DFT results

Task: estimate the r²SCAN+rVV10 result for 1,3-dimethylimidazol-2-ylidene adsorbed on 4H-SiC(0001), with one OH on each top Si atom (coverage 1.02 per nm², intact) (remark: an idealized termination; at best metastable, as a reacted form is lower in r2SCAN+rVV10).
Answer: total Bader charge summed over the adsorbate atoms, net of nuclear charge 0.13 e and VL shift upon adsorption -1.00 eV

Task: estimate the TASK on r²SCAN geometries result for β-Ga2O3 (space group C2/m) doped with 3.2×10²¹ cm⁻³ F (5.56% substitution on the O sublattice) (neutral dopant in a periodic supercell, site coordinated by 3 Ga (1 tetrahedral), undoped r2SCAN lattice parameters, Cs site symmetry, without SOC) (remark: not checked against measurements).
Answer: calculated EC − EV of the undoped host 4.060 eV

Task: estimate the rev-vdW-DF2 result for TiF4* → TiF3* + F* on N/Ti-terminated TiN(100) (remark: this method missed its lab check).
Answer: transition-state energy relative to the adsorbed reactant 1.99 eV and transition-state level on the energy profile, with the gas-phase reactant as zero -1.04 eV

Task: estimate the HSE06-D3(BJ)//r²SCAN+rVV10 result for the reaction O-H* + Ru(EtCp)2 → O-Ru(EtCp)* + EtCpH (Ru(EtCp)2 = bis(ethylcyclopentadienyl)ruthenium) at a full inhibitor layer of aniline (bound by aniline + OH* → C6H6N* + H2O; 4.2 per nm²) on amorphous HfO2 with 6.7 OH/nm² (supercell area of 1.19 nm²) (remark: not checked against measurements; from a constrained structure, not a true saddle; one patch of a glass that a learned potential made).
Answer: saddle-point energy relative to the isolated reactants 4.94 eV, reaction barrier from the adsorbed state 5.77 eV and TS energy on the inhibited surface relative to that on the uninhibited surface, each at its best site 4.21 eV

Task: estimate the binary-encounter-Bethe (BEB) theory on Hartree-Fock orbitals with an ωB97M-V threshold result for gaseous WF6(NMe3) (name: hexafluoro(trimethylamine)tungsten) (remark: not checked against measurements; Hartree-Fock's electronic state may differ from DFT's).
Answer: 12 eV total electron ionisation (EI) cross-section 0.0596 Å², 15 eV total electron ionisation (EI) cross-section 0.330 Å², 20 eV total electron ionisation (EI) cross-section 2.37 Å², 30 eV total electron ionisation (EI) cross-section 8.13 Å², 50 eV total electron ionisation (EI) cross-section 14.4 Å² and 70 eV total electron ionisation (EI) cross-section 16.9 Å²

Q: What does PBE0-D3(BJ)//ωB97X-D3(BJ) give for gaseous IrO2F2 (name: difluorodioxoiridium) (remark: not checked against measurements)?
A: The vertical ionisation energy (VIE) is 11.07 eV, the adiabatic ionization energy is 10.80 eV, the vertical electron affinity (VEA) is 2.74 eV and the EA (adiabatic) is 4.23 eV.

Q: What does ωB97X-D3(BJ) give for the gas-phase protolysis TiCpCl3 + HCOOH → Ti(HCOO)CpCl2 + HCl?
A: The new Ti–O bond length in the first product is 1.83 angstrom, the Mayer bond order of the new Ti-O bond in the first product is 0.88, the q_Hirshfeld(Ti) in product 1 is 0.42 e, the H–Cl internuclear separation for the new bond in the second-listed product is 1.28 angstrom and the second-product Mayer bond order for the newly created H–Cl bond is 0.99.

Q: What does rev-vdW-DF2 give for the Al-terminated Al3Ta(110) slab with Cu substituted at one Al site 1.1 Å below the surface (remark: this method missed its lab check on pure metals)?
A: The reaction energy ΔE for host + Cu(s) → Cu-substituted host + Al(s) is 0.76 eV and the segregation energy relative to the equivalent site 4.0 Å below the surface (negative if this site is favored) is 0.12 eV.

Task: estimate the HSE06 ΔSCF on r²SCAN geometries result for an In atom (with a share of the trapped electrons; neighbours O at 2.11, 2.25 and 2.32 Å; nearest metal Ga at 3.12 Å; 3.23 Å from the defect) at interstitial H (charge -1; as a hydroxyl; nearest metals Ga at 2.3 Å, Ga at 2.4 Å, Ga at 3.0 Å, Ga at 3.0 Å and Ga at 3.1 Å) in amorphous InGaZnO4 of low density (5.53 g/cm³) (remark: not checked against measurements; a learned potential made the glass; metals trap two of the electrons, and in HSE06 such forms are almost never as stable as charge +1; includes a lasting rearrangement of the glass; without the cell's charged background, about 0.2 eV higher per unit of positive charge).
Answer: EB(In 3d) − ⟨EB(In 3d, defect-free film)⟩ -0.47 eV

Q: What does PBEsol on r²SCAN+rVV10 geometries give for rutile TiO2 with 2 Al for Ti and 1 O vacancy in 16 formula units (lowest arrangement found, (110) film clamped to the lattice of IrO2, space group Cm, the ideal rutile cell's axes a ≤ b) (remark: not checked against measurements; the rutile cell can't hold a distortion that may lower it; for one orientation of the dopants)?
A: The average aluminum Born charge along a is 4.03 e, the average Born effective charge of Al along the b axis is 4.03 e, the average dynamical effective charge of aluminum in the c direction is 3.55 e, the average titanium Born charge along a is 5.56 e, the average Born effective charge of Ti along the b axis is 5.56 e and the average dynamical effective charge of titanium in the c direction is 6.09 e.

Task: estimate the r²SCAN + transition-state theory result for interstitial H in amorphous In-Ga-Zn oxide (In:Ga:Zn = 10:1:1) (177-atom sample no. 3) (remark: a learned potential made the glass; the activation energy is too high, to judge by measurements).
Answer: log₁₀ Dq (cm² s⁻¹), q = +1, at 100 °C -17.5, log₁₀ Dq (cm² s⁻¹), q = +1, at 200 °C -14.0, log₁₀ Dq (cm² s⁻¹), q = +1, at 300 °C -11.8 and log₁₀ Dq (cm² s⁻¹), q = +1, at 400 °C -10.3

Q: What does PBE0-D3(BJ)//ωB97X-D3(BJ) give for the gas-phase ion-pair formation e⁻ + SiH2(NCO) → SiH2⁺ + NCO⁻ + e⁻ (remark: not checked against measurements)?
A: The 0 K thermochemical threshold energy is 9.70 eV.

Task: estimate the rev-vdW-DF2//r²SCAN+rVV10 result for the reaction [C6H13S]* + Mo(CO)6 → [C6H13S]Mo(CO)5* + CO at a full inhibitor layer of hexanethiol (bound by HexSH → C6H13S* + ½ H2; 6.1 per nm²) on bare W(110) (1.48 nm² cell) (remark: not checked against measurements; other bonds change too; the separated products may be too high).
Answer: E(separated products) − E(separated reactants) 1.71 eV

Task: estimate the ωB97M(2)//PBE0-D3(BJ) result for the gas-phase reaction Ru(EtCp)2 + H2O → Ru(EtCp)(OH) + EtCpH (remark: not checked against measurements).
Answer: molar enthalpy of reaction, Δ_rH_m, at 298 K 295.1 kJ mol⁻¹

Q: What does r²SCAN-D4//ωB97X-D3(BJ) give for gaseous TiCl3(StBu) (name: (tert-butanethiolato)trichlorotitanium) (remark: not checked against measurements; the ion is at best metastable)?
A: The adiabatic ionization energy is 8.82 eV.

Q: What does HSE06 give for missing O atom near the interface of amorphous HfO2 with amorphous In3GaZn2O8 (a-In3GaZn2O8 side, 6.4 Å from interface 1, local coordination 1 Ga + 2 In + 1 Zn) (remark: one site in one model; a metastable level; the glass itself may hold the carrier; not converged with the cell's size; this method missed its lab check)?
A: The ε(+1/0) − E_VBM, a-In3GaZn2O8 is 1.93 eV, the trap depth below the conduction band of amorphous In3GaZn2O8, +1/0 transition is 0.33 eV, the ε(+1/0) − E_VBM, a-HfO2 is 2.09 eV and the trap depth below the conduction band of amorphous HfO2, +1/0 transition is 3.46 eV.

Task: estimate the r²SCAN+rVV10//rev-vdW-DF2 result for NO adsorbed on Mo(321) (A = 1.11 nm²) (remark: lies above a mixture of thinner and denser layers in rev-vdW-DF2).
Answer: average E_ads at 6.3 adsorbates/nm², negative for exothermic adsorption -3.70 eV and average E_ads at 12.6 adsorbates/nm², negative for exothermic adsorption -3.20 eV

Q: What does DD-r²SCAN give for W on C's site in C (Fd-3m) (in its lowest form at each charge)?
A: The relaxation volume for q = -1, EF at the VBM is 15.5 Å^3, the ΔV_rel (q = -1, EF = EC) is 14.6 Å^3, the minimum dE_f/dε over defect orientations for biaxial tensile strain in the (001) plane, q = -1, EF at the VBM is -839 meV/%, the upper bound over defect orientations of the formation energy change per unit tensile biaxial strain in the (001) plane, charge -1, Fermi level at VBM is -744 meV/%, the strain derivative of the defect formation energy for uniaxial stress along [110] (tensile strain positive), charge state -1, EF at the VBM, minimum over defect orientations is -415 meV/% and the maximum strain derivative of the defect formation energy over orientations, uniaxial tension along [110], charge state -1, Fermi level at the VBM is -368 meV/%.

Task: estimate the r²SCAN+rVV10 result for a t-ZrO2 (101) slab in vacuum (P42/nmc, 5 cation layers) (indexing cell 3.6 Å × 3.6 Å × 5.2 Å, HCl uptake of 1 per 45 Å² per side) (remark: not checked against measurements).
Answer: in-plane surface stress τ in the direction of the 7.19 Å cell vector (positive in tension) 2.83 N/m, transverse surface stress (90° to the 7.19 Å cell axis, tensile > 0) 3.65 N/m and shear surface stress along the 7.19 Å cell edge (absolute value) 0.51 N/m

Q: What does ωB97X-D3(BJ) give for the gas-phase reaction Al(CH3CH(CH3)O)(CH3)2 + SiF(OH)(OSiH3)2 → Al(OSiF(OSiH3)2)(CH3)2 + CH3CH(CH3)OH (second reactant: a molecular model of a silanol beside a fluoride; surface modeled: silica)?
A: The Al–O bond distance (reacting bond, first reactant) is 1.70 angstrom, the Mayer bond order (MBO) of the reactive Al–O bond in the first reactant is 1.14, the Hirshfeld charge of Al in the first reactant is 0.61 e, the second reactant's reacting H–O bond length is 0.96 angstrom and the MBO of the reacting H–O bond in reactant 2 is 0.93.

Q: What does ωB97M-V without VV10//ωB97X-D3(BJ) give for gaseous AlMe2(OAc) (name: (acetato)dimethylaluminium) (remark: not checked against measurements)?
A: The static isotropic electronic polarizability α_iso is 11.7 Å^3.

Q: What does r2SCAN give for wurtzite AlN alloyed with Sc at 12.5% of the cation sites (cell and ions relaxed to zero stress, single Al42Sc6N48 SQS cell)?
A: The basal-plane static dielectric constant at fixed strain is 8.42 and the static dielectric constant parallel to c at constant strain, ε∥^S is 10.41.

Task: estimate the rev-vdW-DF2//r²SCAN+rVV10 result for the reaction O-H* + HfCp2Cl2 → O-Hf(C5H5)2Cl* + HCl (HfCp2Cl2 = dichlorobis(cyclopentadienyl)hafnium) at a full inhibitor layer of acetic acid (bound by AcOH + OH* → C2H3O2* + H2O; 3.4 per nm²) on amorphous SiO2 with 4.1 OH/nm² (supercell area of 1.45 nm²) (remark: not checked against measurements; a spectator ligand has slipped on or left its metal; one patch of a glass that a learned potential made; the slab has a lower form).
Answer: ΔE_rxn (separated reactants → adsorbed products) 1.06 eV and E(separated products) − E(separated reactants) 1.40 eV

Task: estimate the RPBE result for the hcp Ru(0001) / 7.3 F atoms per nm² / CsCl-type NiAl(110) junction (listed from the bottom up, matched at 13:7 surface cells, strained by up to 1.1%, close-packed rows parallel) (remark: the same calculation in r2SCAN missed its lab check; an idealized interface; the parted faces rebuild; a lower structure may exist).
Answer: W_sep,min 1.56 J/m^2

Q: What does HSE06 give for an O vacancy with one H inside, in amorphous InGaO (cation ratio In:Ga = 2:1) (local coordination 4 In, mean of 3 sites) (remark: a learned potential made the glass; not checked against measurements; in r2SCAN it would probably ionise first at some sites)?
A: The lowest single-jump barrier, M–H → M′–H, charge +1 is 1.66 eV.

Q: What does detailed balance with unit sticking on rev-vdW-DF2 give for EtCpH adsorbed on Ni/Si-terminated NiSi(010) (axes b < a < c) (EtCpH: 1-ethylcyclopentadiene) (remark: this method missed its lab check on binding energies)?
A: The log10 k_des(200 °C) in s⁻¹ is -6.0, the log10 k_des(300 °C) in s⁻¹ is -1.6 and the log10 k_des(400 °C) in s⁻¹ is 1.4.

Task: estimate the r²SCAN+rVV10 result for the reaction Al* + 3 F* + H(Me2amd)(g) → AlF2(Me2amd)(g) + HF(g) (Me2amd = N,N'-dimethylacetamidinate) at the added Al atom (originally bonded to 5 F) on (01-12) face of α-AlF3 after addition of one AlF3 formula unit (cell area 1.92 nm²) (remark: this method missed its lab check on which materials etch).
Answer: energy change of the overall reaction per etched atom 3.10 eV

Task: estimate the r²SCAN+rVV10 result for the etch step (*O)2(*SiH)SiH + H2O2(g) → (*O)(*SiH)SiH(OH) + *OOH (H2O2 breaking the Si-O back bond; O inserted in two of its back bonds) on (2×1)-reconstructed Si(100) surface with each dimer atom capped by a single H (in-plane cell area of 1.18 nm²).
Answer: change in perpendicular dipole moment per cell from the starting surface to the end of the step (positive towards the vacuum, any evolved gas removed) -0.20 e Å

Task: estimate the r2SCAN result for a tin-on-gallium substitution (Sn(Ga)) in corundum-type gallia (in the q = +1 charge state).
Answer: minimum principal value of the onsite force-constant tensor Φii of the tin atom 26.8 eV/Å², intermediate principal on-site spring constant k_mid of tin 32.0 eV/Å² and largest eigenvalue of the on-site force-constant matrix of Sn 32.0 eV/Å²

Task: estimate the r²SCAN+rVV10 + harmonic transition-state theory on rescaled r²SCAN geometries and vibrations result for interstitial hydrogen diffusion in copper dialuminide (CuAl2) (I4/mcm, No. 140) (slowest axis, which lies in the (001) plane, without tunneling correction) (remark: not checked against measurements; in at least one functional the barrier is too small to resolve; rough, as the barrier is comparable to kT).
Answer: log10 of the diffusion coefficient in m²/s at 100 °C -13.0, log10 of the diffusion coefficient in m²/s at 400 °C -10.1, log10 of the diffusion coefficient in m²/s at 800 °C -8.8, Arrhenius activation energy Ea of diffusion at 400 °C 0.48 eV and log10 D0 (D0 in m²/s, T = 400 °C) -6.5

Task: estimate the r2SCAN result for Zn+Nb co-substituted rocksalt GaN (cation-site fractions: 25% Zn, 12.5% Nb) (cell and ions relaxed to zero stress, single Ga30Zn12Nb6N48 SQS cell) (remark: the same calculation in HSE06 missed its lab check).
Answer: calculated Eg (counting any defect levels) 1.46 eV

Q: What does DD-RSH-CAM + a hydrogenic model with r²SCAN's band mass give for an interstitial sodium atom (Na(i)) in gallium(III) phosphide (GaP) (remark: a lower state may be missing; this method missed its lab check)?
A: The E(+/0) - E_VBM is 2.28 eV and the E_CBM - E(+/0) is 0.03 eV.